DFT results

Task: estimate the AM05 result for α-tin (remark: doubtful).
Answer: density of states within about 0.2 eV of the Fermi level 0.053 states/eV per atom

Task: estimate the DFT (PBE) result for ScZr3Si4 [Imm2].
Answer: density of states within about 0.2 eV of the Fermi level 0.448 states/eV per atom

Task: estimate the DFT (PBEsol) result for the (010) surface of LiBi2 [Cmcm] (15.3 Å film).
Answer: density of states within about 0.2 eV of the Fermi level 0.440 states/eV per atom

Task: estimate the DFT (PBEsol) result for a (111) film of Pt3Zn (about 9 Å thick).
Answer: density of states within about 0.2 eV of the Fermi level 0.959 states/eV per atom